First-principles data

Formula & System & Method & Remark & Result \\
\hline
atomic C coadsorbed with 6.2 preadsorbed I atoms per nm² on Mo(110) & lateral cell area: 1.12 nm² & r2SCAN+rVV10//rev-vdW-DF2 & the same calculation in rev-vdW-DF2 missed its lab check on clean surfaces & formation energy relative to CH$_{4}$(g) and H$_{2}$(g) 1.19 eV; ΔΔE_ads vs. clean surface (positive = weaker binding) 0.25 eV \\
an O vacancy with added 2 H near the interface of Si4O5N2 on Si(001) & 1.5 Å into the amorphous Si4O5N2 from interface 1 & DFT-r2SCAN & one site in one model; shallow levels aren't counted & stable defect charge state q from VBM to CBM of Si 0.00 e \\
polar orthorhombic (Pca21) Hf0.5Zr0.5O2 with Tm on 6.25% of the cation sites and compensating vacancies on 1.56% of the O sites & stress-free, one quasi-random Hf15Zr15Tm2O63 cell, lowest unconstrained path found for polarization reversal in 32 formula units & HSE06 on r2SCAN+rVV10 geometries & not checked against measurements & polarization switching barrier 39.2 meV per formula unit \\
amorphous indium zinc oxide with an atomic In:Zn ratio of 1:5 & Zn atom (bonded to 4 O; 3.92 Å from the defect) at an O vacancy (charge +2; the missing O was bonded to 1 In and 3 Zn; nearest metals Zn at 2.2 Å, In at 2.3 Å, Zn at 2.3 Å, Zn at 2.5 Å and Zn at 3.3 Å) & LAK on r2SCAN geometries & such values missed their lab check; a learned potential made the glass & ⁶⁷Zn quadrupole coupling C_Q (eQV_zz/h) -10.7 MHz \\
3C-carborundum & $\mathrm{Al_{Si}}$-$\mathrm{B_{C}}$ complex, 3C polytype, charge -1, spin 1/2, about C3v symmetry, nucleus: C with 3 Si at 1.85 to 1.86 Å and 1 Al at 1.96 Å, 3.29 Å from the atom with the most spin, mean of 3 alike & PBEsol on HSE06 geometries & - & ¹³C Fermi contact term a 8.91 MHz; axial component b of the carbon-13 hyperfine tensor (A∥ = a + 2b) 4.16 MHz; integrated spin magnetization in the atom's Voronoi volume 0.039 electrons \\
SiH$_{2}$Cl$_{2}$* → SiH$_{2}$Cl* + Cl* on Ni/Si-terminated NiSi(111) with 2.6 preadsorbed PF$_{3}$ per nm² & lateral cell area: 1.16 nm² & rev-vdW-DF2 & not checked against measurements & reaction energy at infinite separation of the adsorbed species -1.44 eV \\
reduced-density amorphous InGaZnO$_{4}$ (ρ = 5.24 g cm⁻³) & In atom (with a share of the trapped electrons; neighbours O at 2.11, 2.21, 2.27 and 2.59 Å; H at 2.08 Å; nearest metal In at 2.84 Å; 1.55 Å from the defect) at an O vacancy holding one H (charge -1; as H on metal; the missing O was bonded to 2 In and 1 Zn; nearest metals In at 1.5 Å, In at 1.8 Å, Zn at 2.1 Å, Ga at 3.3 Å and Zn at 3.5 Å) & DFT-r2SCAN & not checked against measurements; a learned potential made the glass; it may ionize in a larger cell; metals trap two of the electrons, and in HSE06 such forms are almost never as stable as charge +1; without the cell's charged background, about 0.2 eV higher per unit of positive charge; with the core hole its sign may differ & In 1s binding energy shift in the initial-state approximation, relative to the In mean in the pristine film 0.34 eV; initial-state In 1s core-level shift (CLS) from the same atom's binding energy in the pristine structure 0.58 eV \\
aluminium nitride & $\mathrm{S_{N}}$-$\mathrm{Zr_{Al}}$ complex, charge +1, spin 1/2, about Cs symmetry, nucleus: Zr with 4 N at 2.04 to 2.42 Å and 1 S at 2.44 Å, part of the defect and with the most spin & r2SCAN on HSE06 geometries & - & integrated spin magnetization in the atom's Voronoi volume 0.569 electrons \\
hydroxylated monoclinic ZrO2(-111), with 4.5 bridging OH per nm² & surface Zr atom (bonded to 6 O, and to F of the adsorbate; 1.6 Å below the adsorbate-free surface's top heavy atom) beside intact adsorbed XeF2, coverage 0.75 per nm² & HSE06 ΔSCF on r2SCAN+rVV10 geometries & its lab check passed, but had no case like this; its calibration, in a metal, may not carry over; at best metastable, as a reacted form is lower; less sure for a transition metal in a compound & Zr 3d5/2 core-level binding energy (CLBE, from the surface's pre-adsorption vacuum level, aligned to one measured peak) 185.97 eV \\
gas-phase dissociative ionization e⁻ + Pt(CO)2(py) → Pt(CO)(py)⁺ + CO + 2 e⁻ & py: pyridine & ωB97M-V//ωB97X-D3(BJ) & not checked against measurements; far from the other functionals & minimum energy thermochemically required for the reaction at 0 K 7.80 eV \\
aluminium arsenide & $\mathrm{C_{As}}$-$\mathrm{Si_{Al}}$ complex, charge 0, C3v symmetry, local vibrational mode: the 3rd highest of 5 found about its light atoms, mostly of atoms other than the defect's Si and C, 2-fold degenerate, in a phonon gap & RPBE at r2SCAN's lattice & its lab check passed, but had no case like this; further local modes may be missing & harmonic vibrational frequency (64-site supercell, single k-point) 291 1/cm \\
WCl$_{6}$ on Si(100)(2×1) with a single OH and a single H on each dimer, the OH groups aligned on one side of the row & non-dissociative adsorption, θ = 0.85 nm⁻² & r2SCAN+rVV10 & not checked against measurements; the gap nearly closes, so it's sensitive to the cell and method; the surface is metastable, as it has a lower form; at best metastable, as a reacted form is lower in r2SCAN+rVV10 & adsorption energy (negative if bound) -0.78 eV \\
h-boron nitride & $\mathrm{C_{N}}$-$\mathrm{O_{N}}$ complex, at the measured lattice, charge +1, spin 1/2, about Cs symmetry, nucleus: N with 3 B at 1.43 to 1.46 Å, 2.53 Å from the atom with the most spin & DFT-HSE06 & - & ¹⁴N Fermi contact hyperfine constant 0.78 MHz; dipolar hyperfine coupling T of ¹⁴N (A∥ = A$_{iso}$ + 2T) 1.43 MHz; ¹⁴N quadrupole coupling constant e²qQ/h -0.39 MHz; EFG asymmetry (V$_{xx}$ − V$_{yy}$)/V$_{zz}$ 0.35; integrated spin magnetization in the atom's Voronoi volume 0.027 electrons; net s-electron spin within the atom's projector augmented-wave sphere 0.001 electrons \\
sinoite (disilicon dinitride oxide) & $\mathrm{F_{O}}$-$\mathrm{Vac_{Si}}$ complex, q = -1, point group C1 & DFT-r2SCAN & - & F-Si bond distance at the defect site 1.581 angstrom; total spin magnetic moment 2 μB \\
interstitial B at the Σ9 (221)[1-10] symmetric tilt grain boundary in fluorite CoSi2 & area per solute atom of 1.27 nm² & DFT-r2SCAN & not checked against measurements; it's nearly two separate defects in one place; on the faces it's nearly two separate defects & Rice-Wang change in cleavage work per impurity atom (negative when embrittling), impurity at its minimum-energy site on either cleaved surface -0.95 eV; W$_{sep}$(segregated) − W$_{sep}$(clean), solute at the lowest-energy site on either fracture surface -0.12 J m-2; free-surface segregation energy from its most stable form, which pushes one Co off its site into an interstice, in bulk CoSi2 (negative if bound) (solute at its most stable site on either fracture surface) -0.97 eV \\
bare α-Al2O3(0001) & reaction Ti(OiPr)4 → Ti(OiPr)3* + OiPr* (dissociative adsorption), lateral cell size 1.37 nm² & r2SCAN+rVV10 & not checked against measurements & energy of adsorption of the unreacted species (exothermic taken as negative) -5.62 eV; relative energy of the product (non-interacting reactants taken as zero) -5.80 eV; reaction energy referenced to the separated reactants, for the most favorable site found -5.91 eV \\